| Compound | Symmetry | Case | Theory | Remark | Result |
|---|---|---|---|---|---|
| B-Nb2O5 | C2/c | As on Nb's site, in the growth that favours it most, with chemical potentials relative to the elements of -2.35 eV for As and -7.36 eV for Nb | r²SCAN with HSE06 band edges | not checked against measurements | formation energy E_f of the defect with charge +4 for a Fermi level at the top of the valence band -2.42 eV; formation energy E_f of the defect with charge +3 for a Fermi level at the top of the valence band -1.26 eV; formation energy E_f of the defect with charge +2 for a Fermi level at the top of the valence band 0.03 eV; formation energy E_f of the defect with charge +1 for a Fermi level at the top of the valence band 0.60 eV; formation energy E_f of the defect with charge 0 for a Fermi level at the top of the valence band 1.60 eV; formation energy E_f of the defect with charge -1 for a Fermi level at the top of the valence band 5.27 eV |
| rhombohedral Sb₂Te₃ | R3̄m | F_Te, Wyckoff site 3a, coordination number 6 with Sb ligands, mean distance 3.16 Å, optimal growth conditions for this dopant, elemental-referenced chemical potentials -3.35 eV (F) and -0.22 eV (Te) | r²SCAN+rVV10 with HSE06 band edges | an unsure finite-size correction; not checked against measurements | formation energy E_f of the defect with charge +1 for a Fermi level at the top of the valence band 1.03 eV; formation energy E_f of the defect with charge -1 for a Fermi level at the top of the valence band 1.51 eV; formation energy with the Fermi level at midgap 1.24 eV |
| alpha-GeTe | R3m | Ir on Ge's site, in the growth that favours it most, with chemical potentials relative to the elements of -1.45 eV for Ir and -0.08 eV for Ge | r²SCAN+rVV10 with HSE06 band edges | not checked against measurements | formation energy E_f of the defect with charge +1 for a Fermi level at the top of the valence band 2.08 eV; formation energy E_f of the defect with charge -2 for a Fermi level at the top of the valence band 3.14 eV; formation energy E_f of the defect with charge -3 for a Fermi level at the top of the valence band 3.38 eV; formation energy with the Fermi level at midgap 2.30 eV |
| 3C-SiC | F-43m | interstitial Co, in the growth that favours it most, with chemical potentials relative to the elements of -0.4 eV for Co | r²SCAN with HSE06 band edges | a lower state may be missing; an unsure finite-size correction; not checked against measurements | formation energy E_f of the defect with charge +3 for a Fermi level at the top of the valence band 3.08 eV |
| wurtzite ZnO | P6₃mc | Bi_Zn, optimal growth conditions for doping, Bi at 0 eV and Zn at -1.15 eV on a chemical-potential scale where the pure elements are 0 | r²SCAN with HSE06 band edges + a hydrogenic model with r²SCAN's band mass | not checked against measurements | formation energy E_f of the defect with charge 0 for a Fermi level at the top of the valence band 1.54 eV |
| cubic Y2O3 | Ia-3 | Sr on Y's site, on the 8a site with 6 O neighbours at a mean 2.28 Å, in the growth that favours it most, with chemical potentials relative to the elements of -4.89 eV for Sr and -8.04 eV for Y | r²SCAN with HSE06 band edges + a polaron self-interaction correction | not checked against measurements | formation energy E_f of the defect with charge 0 for a Fermi level at the top of the valence band 1.71 eV |
| GaAl7N8 | Cm | interstitial Fe, an ordered alloy, in the growth that favours it most, with chemical potentials relative to the elements of -0.09 eV for Fe | r²SCAN with HSE06 band edges | a lower state may be missing; not checked against measurements | formation energy E_f of the defect with charge +2 for a Fermi level at the top of the valence band 0.91 eV; formation energy E_f of the defect with charge +1 for a Fermi level at the top of the valence band 3.24 eV; formation energy E_f of the defect with charge 0 for a Fermi level at the top of the valence band 6.84 eV; formation energy E_f of the defect with charge -1 for a Fermi level at the top of the valence band 11.84 eV; formation energy E_f of the defect with charge -2 for a Fermi level at the top of the valence band 17.30 eV; formation energy with the Fermi level at midgap 5.85 eV |
| cubic diamond (C) | - | Agᵢ, optimal growth conditions for doping, Ag at 0 eV on a chemical-potential scale where the pure element is 0 | r²SCAN with HSE06 band edges | a lower state may be missing; not converged with the cell's size; not checked against measurements | formation energy E_f of the defect with charge +1 for a Fermi level at the top of the valence band 22.96 eV; formation energy E_f of the defect with charge 0 for a Fermi level at the top of the valence band 25.11 eV; formation energy E_f of the defect with charge -1 for a Fermi level at the top of the valence band 28.73 eV; formation energy with the Fermi level at midgap 25.11 eV |
| monoclinic ordered Sc₀.₁₂₅Al₀.₈₇₅N | Cm | Siᵢ, ordered alloy, at the chemical-potential limit that minimizes the defect formation energy, μ_Si = 0 eV referenced to the element | r²SCAN with HSE06 band edges | a lower state may be missing; the guest may have taken a host atom's site; an unsure finite-size correction; not checked against measurements | formation energy E_f of the defect with charge +4 for a Fermi level at the top of the valence band -4.85 eV; formation energy E_f of the defect with charge +3 for a Fermi level at the top of the valence band -2.43 eV; formation energy with the Fermi level at midgap 5.59 eV |
| zinc-blende AlP | - | Mgᵢ, optimal growth conditions for doping, Mg at -0.38 eV on a chemical-potential scale where the pure element is 0 | r²SCAN with HSE06 band edges | a lower state may be missing; not checked against measurements | formation energy E_f of the defect with charge +2 for a Fermi level at the top of the valence band -0.93 eV; formation energy with the Fermi level at midgap 1.36 eV |
| ferroelectric LiNbO3 | R3c | N on O's site, in the growth that favours it most, with chemical potentials relative to the elements of -1.03 eV for N and -3.54 eV for O | r²SCAN with HSE06 band edges | an unsure finite-size correction; not checked against measurements | formation energy E_f of the defect with charge +5 for a Fermi level at the top of the valence band -7.82 eV |
| hexagonal BN | - | Al_B, optimal growth conditions for doping, Al at -0.54 eV and B at 0 eV on a chemical-potential scale where the pure elements are 0 | r²SCAN+rVV10 with HSE06 band edges + a polaron self-interaction correction | not converged with the cell's size; not checked against measurements | formation energy E_f of the defect with charge +1 for a Fermi level at the top of the valence band 2.33 eV |
| Ta3N5 | Cmcm | As on Ta's site, on the 8f site with 6 N neighbours at a mean 2.09 Å, with chemical potentials relative to the elements of 0 eV for As and -1.68 eV for Ta | r²SCAN with HSE06 band edges | not checked against measurements | formation energy E_f of the defect with charge +3 for a Fermi level at the top of the valence band 2.30 eV; formation energy E_f of the defect with charge +2 for a Fermi level at the top of the valence band 3.69 eV; formation energy E_f of the defect with charge -1 for a Fermi level at the top of the valence band 6.18 eV |
| molybdenite (MoS₂) | P6₃/mmc | Niᵢ, optimal growth conditions for doping, Ni at 0 eV on a chemical-potential scale where the pure element is 0 | r²SCAN+rVV10 with HSE06 band edges | a lower state may be missing; the defect may not keep this charge in a larger cell; not checked against measurements | formation energy E_f of the defect with charge +2 for a Fermi level at the top of the valence band 0.62 eV |
| Y₃Al₅O₁₂ garnet | - | Ru_Y, optimal growth conditions for doping, Ru at 0 eV and Y at -7.39 eV on a chemical-potential scale where the pure elements are 0 | r²SCAN with HSE06 band edges | an unsure finite-size correction; not checked against measurements | formation energy E_f of the defect with charge +3 for a Fermi level at the top of the valence band -2.02 eV; formation energy E_f of the defect with charge -3 for a Fermi level at the top of the valence band 17.43 eV |
| cubic SrTiO₃ | - | Mo_Ti, optimal growth conditions for doping, Mo at -0.19 eV and Ti at -4.26 eV on a chemical-potential scale where the pure elements are 0 | r²SCAN with HSE06 band edges | not checked against measurements | formation energy E_f of the defect with charge +2 for a Fermi level at the top of the valence band -5.34 eV; formation energy E_f of the defect with charge 0 for a Fermi level at the top of the valence band 0.06 eV; formation energy E_f of the defect with charge -1 for a Fermi level at the top of the valence band 2.91 eV; formation energy with the Fermi level at midgap -2.01 eV |
| orthorhombic Si₂CN₄ | Aea2 | P_C, at chemical potentials of -1.09 eV (P) and 0 eV (C) with respect to the elemental reference phases | r²SCAN with HSE06 band edges + a polaron self-interaction correction | the host itself is unstable; the chemical potentials are unsure; not converged with the cell's size; not checked against measurements | formation energy E_f of the defect with charge 0 for a Fermi level at the top of the valence band 1.72 eV; formation energy with the Fermi level at midgap 1.72 eV |
| wurtzite BeO | P6₃mc | As_Be, optimal growth conditions for doping, As at 0 eV and Be at -3.85 eV on a chemical-potential scale where the pure elements are 0 | r²SCAN with HSE06 band edges | not checked against measurements | formation energy E_f of the defect with charge +1 for a Fermi level at the top of the valence band 1.57 eV; formation energy E_f of the defect with charge 0 for a Fermi level at the top of the valence band 6.88 eV; formation energy E_f of the defect with charge -1 for a Fermi level at the top of the valence band 13.00 eV; formation energy E_f of the defect with charge -2 for a Fermi level at the top of the valence band 20.32 eV; formation energy with the Fermi level at midgap 6.35 eV |
| rhombohedral ZnInGaO₄ | R3m | Na_Ga, optimal growth conditions for doping, Na at -2.34 eV and Ga at -3.76 eV on a chemical-potential scale where the pure elements are 0 | r²SCAN with HSE06 band edges + a polaron self-interaction correction | not checked against measurements | formation energy E_f of the defect with charge -1 for a Fermi level at the top of the valence band 4.49 eV; formation energy with the Fermi level at midgap 2.97 eV |
| anatase TiO₂ | I4₁/amd | C_O, optimal growth conditions for doping, C at 0 eV and O at -3.96 eV on a chemical-potential scale where the pure elements are 0 | r²SCAN with HSE06 band edges | not checked against measurements | formation energy E_f of the defect with charge +4 for a Fermi level at the top of the valence band -9.03 eV; formation energy E_f of the defect with charge +3 for a Fermi level at the top of the valence band -5.74 eV; formation energy E_f of the defect with charge +2 for a Fermi level at the top of the valence band -2.40 eV; formation energy E_f of the defect with charge +1 for a Fermi level at the top of the valence band 0.57 eV; formation energy E_f of the defect with charge 0 for a Fermi level at the top of the valence band 3.59 eV; formation energy E_f of the defect with charge -1 for a Fermi level at the top of the valence band 6.56 eV |
| cubic ordered InAs₀.₂₅P₀.₇₅ | P4̄3m | Taᵢ, ordered alloy, at the chemical-potential limit that minimizes the defect formation energy, μ_Ta = -1.38 eV referenced to the element | r²SCAN+rVV10 with HSE06 band edges | a lower state may be missing; not checked against measurements | formation energy E_f of the defect with charge +2 for a Fermi level at the top of the valence band 3.56 eV; formation energy E_f of the defect with charge +1 for a Fermi level at the top of the valence band 4.56 eV; formation energy with the Fermi level at midgap 4.70 eV |
| monoclinic Al₇BN₈ | Cm | Ge_Al, ordered alloy, 4b site with 4 N nearest neighbors at an average distance of 1.88 Å, chemical potentials set to those of the pure elements | HSE06 | not checked against measurements | formation energy E_f of the defect with charge -2 for a Fermi level at the top of the valence band 13.22 eV |
| wurtzite CdS | P6₃mc | Sb_Cd, optimal growth conditions for doping, Sb at 0 eV and Cd at -1.04 eV on a chemical-potential scale where the pure elements are 0 | r²SCAN+rVV10 with HSE06 band edges | an unsure finite-size correction; not checked against measurements | formation energy E_f of the defect with charge +3 for a Fermi level at the top of the valence band -0.72 eV |
| monoclinic ordered In₀.₁₂₅Al₀.₈₇₅N | Cm | Ni_In, ordered alloy, μ(Ni) = -0.6 eV, μ(In) = 0 eV, with μ = 0 for each pure element | r²SCAN with HSE06 band edges | the defect may not keep this charge in a larger cell; not checked against measurements | formation energy E_f of the defect with charge +3 for a Fermi level at the top of the valence band 1.36 eV |